First-principles data

BaSr3S2F4 (Pm)
functional: HSE06
magnetic moment: 0.00 μ_B/atom

MnV4N5 (Cm)
functional: r2SCAN
magnetic moment: 0.00 μ_B/atom